DFT results

tungsten disulfide (WS$_{2}$), 2D sheet / PBEsol / ionisation energy: 5.7 eV
In2PSb (space group R3m), (11-20) surface, 4.4 Å film / PBEsol / electron affinity (EA): 3.6 eV
F$_{3}$HNa$_{4}$ (space group Pm$\bar{3}$m) / r2SCAN+D3(BJ) / volume: 12 Å^3/atom
Mo4Se5Te3 (space group P3m1), Bi substituting for Te (site 2 of 3), 1 in 9 / PBE+D3(BJ) / computed gap between the highest occupied and lowest unoccupied levels: 0.000 eV
Cd$_{3}$S$_{4}$Se$_{4}$Zn$_{5}$ (space group P1) / PBE0@PBE / computed largest E$_{g}$ near the Fermi energy: 2.947 eV / computed gap between the highest occupied and lowest unoccupied levels: 2.947 eV
ω-titanium(11$\bar{2}$0) surface, 9.1 Å thick / r2SCAN / electronic DOS in a window of about ±0.2 eV centered on the Fermi energy: 1.468 states/eV per atom
AlGaO$_{6}$Sc$_{2}$ (space group R3) / PBE+rVV10L (remark: doubtful: it includes the strain energy of another functional's geometry) / Ga$_{3}$AlO$_{6}$–Sc$_{3}$AlO$_{6}$ mixing energy (R3 endmembers as reference): 9.306 meV atom⁻¹
AlBP$_{2}$ (space group P$\bar{4}$m2) / PET-OMat-S (machine-learned potential) (remark: doubtful: the cell and its end members may not have kept one structure) / AlP–BP mixing energy (F$\bar{4}$3m endmembers as reference): 258.0 meV atom⁻¹
CaNb$_{4}$O$_{16}$SrZr$_{2}$ (space group C2) / LDA (remark: doubtful: it includes the strain energy of another functional's geometry) / formation enthalpy: -3.4 eV/atom
Br$_{2}$I$_{4}$SnZn, 2D sheet / LDA (remark: doubtful: it includes the strain energy of another functional's geometry) / mixing energy relative to isostructural ZnSnBr$_{6}$ and ZnSnI$_{6}$ sheets: 4.418 meV atom⁻¹
S$_{5}$SeSn$_{3}$ (space group P3m1), arsenic on the sulfur site (site 5 of 5), 1 in every 20 substituted / r2SCAN+rVV10 (remark: doubtful: it includes the strain energy of another functional's geometry) / substitution energy: 2.3 eV
Ge$_{3}$Si$_{4}$Sn (space group P$\bar{4}$3m) / GFN1-xTB (tight binding) / volume: 24 Å^3/atom
CdO (space group Fm-3m), (001) surface, 4.7 Å film / r2SCAN / E$_{surf}$: 0.8 J/m2; vs experiment: CdO (Fm-3m): mean surface energy = 0.5 J/m² (rough surface enthalpy from heat of dissolution of powder, heat of solution calorimetry)
alpha-tantalum hemicarbide / RPBE / electronic DOS in a window of about ±0.2 eV centered on the Fermi energy: 0.234 states/eV per atom / mean Fermi velocity ⟨v$_{F}$⟩: 4.333 10⁵ m/s
Sc2VN3, (10-10) film, about 8 Å thick ({211} on the underlying cubic axes), with Lu for the outermost Sc / PBE / average nearest-neighbour interatomic distance: 2.065 angstrom / out-of-plane distance between the outermost atoms: 7.186 angstrom / nearest-neighbor distance between a substituted site and the rest of the film: 2.184 angstrom
CuPt-ordered In2AsSb (space group R3m) / PET-MAD-S 1.6 (machine-learned potential) / formation enthalpy: -0.3 eV/atom
HfTi2VO8 (space group Pm), neutral O vacancy (site 8 of 8), 24-atom cell, from the pure elements / r2SCAN (remark: doubtful) / E$_{form}$: 6.3 eV
Cd$_{2}$PSbSr (space group P3m1) / MACE-MPA-0 (machine-learned potential) / lowest ω$_{opt}$(Γ) (< 0 if imaginary): 60.19 cm^-1
titanium monoboride (TiB) (space group Pnma), (001) surface plane, 9.0 Å thick / LDA / E$_{surf}$: 3.6 J/m2
wurtzite GaSb (space group P63mc) / PBE / lattice parameter along the a axis: 4.378 angstrom / unit cell dimension c: 7.214 angstrom / density: 5.311 g/cm³ / average nearest-neighbour interatomic distance: 2.686 angstrom / minimum distance between any two atoms: 2.686 angstrom; vs experiment: GaSb (sphalerite, F-43m): density = 5.65 g/cm³ (X-ray density)
LaMg$_{2}$O$_{6}$Ta (space group R$\bar{3}$) / MACE-MPA-0+D3(BJ) (machine-learned potential) / Voigt–Reuss–Hill shear modulus: 77.04 GPa / Young's modulus E in the Hill approximation: 197.6 GPa / elastic tensor component C$_{11}$: 272.1 GPa / elastic tensor component C$_{12}$: 115.0 GPa / elastic tensor component C$_{13}$: 85.12 GPa / elastic tensor component C$_{33}$: 250.7 GPa
CdPb(11$\bar{2}$0) surface (space group P$\bar{6}$m2), 6.8 Å thick / PBEsol / computed bandgap energy: 0.0 eV
CdMnSe$_{2}$ (space group C2/m), neutral cadmium antisite on the manganese site, cell size N$_{atoms}$ = 32 / PBEsol / cell spin magnetic moment: 4.998 μ_B / maximum site-projected spin moment: 4.181 μ_B
calcium fluoride (CaF$_{2}$) (space group I4/mmm), neutral calcium vacancy, biaxially strained by +1% in the (001) plane, cell of 24 atoms / PBE / mean outward relaxation of the nearest neighbours around the defect: 0.188 angstrom / maximum atomic displacement in the host lattice: 0.188 angstrom
tungsten (W) (space group Im$\bar{3}$m), (111) surface plane, 14.6 Å thick / PET-MAD-S 1.6 (machine-learned potential) / E$_{surf}$: 4.0 J/m2; vs experiment: W (Im-3m): mean surface energy = 2.765 J/m²
BaCa$_{2}$F$_{6}$(10$\bar{1}$0) surface (space group P$\bar{3}$m1), 3.5 Å thick / HSE06@PBE / electron affinity (EA): 1.8 eV
ZrTiO4 (space group Pmma), (100) surface, 7.8 Å film / r2SCAN / ionisation energy: 6.9 eV
wurtzite magnesium oxide, neutral interstitial copper atom, 36-atom cell, Mg-rich growth conditions / PET-OMat-S (machine-learned potential) / E$_{form}$: 4.6 eV
Cl$_{3}$Li$_{2}$Mo$_{6}$P$_{3}$ (space group Pm), 2D sheet, number of layers: 1 / PBE+D3(BJ) (remark: doubtful) / cleaving energy: 0.4 J/m2
Cr2MoSi (space group Ama2) / MACE-MPA-0 (machine-learned potential) / Voigt–Reuss–Hill shear modulus: 118.7 GPa / Young's modulus E in the Hill approximation: 305.8 GPa / maximum phonon frequency at Γ (simulation cell): 309.9 cm^-1 / Cr$_{3}$Si–Mo$_{3}$Si mixing energy (Pm$\bar{3}$n endmembers as reference): 74.55 meV atom⁻¹ / ν$_{VRH}$: 0.288 / longitudinal sound speed in the polycrystalline material: 7.288 km/s
AlGaN$_{2}$ (space group P3m1), neutral native gallium interstitial, 48-atom supercell, referenced to the pure elements / PBE / E$_{form}$: 8.6 eV
Si$_{9}$Sn (space group Cm), neutral silicon vacancy (site 3 of 9), cell size N$_{atoms}$ = 30 / r2SCAN / computed gap between the highest occupied and lowest unoccupied levels: 0.000 eV